Calculated properties

B$_{7}$NP$_{6}$ [I$\bar{4}$m2], -1.5% biaxial strain parallel to (001) / GFN1-xTB (tight binding) / harmonic mean of the directional hole effective masses 0.295 m₀ / strain energy 5.767 meV per atom / direction-averaged in-plane stress σ$_{ip}$ (positive for tension) -5.699 GPa
CrRbTeO$_{6}$ [P312] / DFT (PBEsol) (remark: doubtful) / harmonic mean of the directional hole effective masses 2.290 m₀
Ba3ZrTi2O9 [Amm2] / r2SCAN-L (remark: doubtful) / harmonic mean of the directional hole effective masses 1.487 m₀
SrLi$_{4}$As$_{2}$ [R$\bar{3}$m] / WC / harmonic mean of the directional hole effective masses 0.338 m₀
AlIn3N4 [Amm2] / N12 / harmonic mean of the directional hole effective masses 0.435 m₀
Mg$_{5}$Cd$_{2}$S$_{4}$Se$_{3}$ [R3m] / mBJ / harmonic mean of the directional hole effective masses 0.639 m₀
TiSc$_{2}$SbO$_{6}$ [R3] / DFT (r2SCAN) / harmonic mean of the directional hole effective masses 4.682 m₀ / highest spin magnetic moment among all atomic sites 0.318 μ_B
BiGeSbTe₄, 2D form, strained +1.2% along both in-plane axes / DFT (PBEsol) (remark: doubtful: the gap is so narrow that the bands may be inverted) / harmonic mean of the directional hole effective masses 0.355 m₀
Sr$_{2}$TeSe$_{2}$ [I4/mmm], at 1 GPa / AM05 / harmonic mean of the directional hole effective masses 0.506 m₀
ScRbTe$_{2}$ [P6$_{3}$/mmc] / DFT (r2SCAN) / harmonic mean of the directional hole effective masses 0.368 m₀ / Hill shear modulus 19.35 GPa / Hill-averaged Young's modulus 48.39 GPa / elastic modulus C$_{11}$ 57.17 GPa / elastic modulus C$_{12}$ 20.62 GPa
Sc2InGaO6 [R3], R3 order with 67% unlike pairs / DFT (LDA) (remark: doubtful) / harmonic mean of the directional hole effective masses 2.237 m₀
HgMg$_{5}$STe$_{5}$ [Pmm2], constrained to the Cd$_{5}$HgSTe$_{5}$ lattice / MVS / harmonic mean of the directional hole effective masses 0.650 m₀
CdBa$_{2}$As$_{2}$ [Ibam], constrained to the Ba$_{2}$MgAs$_{2}$ lattice / DFT (PBEsol) (remark: doubtful) / harmonic mean of the directional hole effective masses 0.328 m₀
barium orthosilicate [P2$_{1}$/m], -3.6% biaxial strain parallel to (100) / hybrid DFT (HSE06) (remark: doubtful: two programs disagree under PBEsol) / harmonic mean of the directional hole effective masses 5.354 m₀ / strain energy 13.22 meV per atom
C$_{6}$H$_{6}$BFO$_{2}$ [P2$_{1}$/c], +2% biaxial strain parallel to (010) / HSE06+D3 (remark: doubtful: two programs disagree under rVV10) / harmonic mean of the directional hole effective masses 3.478 m₀
C6H6S6 [P21/c], +1.6% uniaxial strain along [010] / rVV10 / harmonic mean of the directional hole effective masses 3.379 m₀ / strain energy 0.196 meV per atom / axial stress under uniaxial loading (tensile positive) 0.234 GPa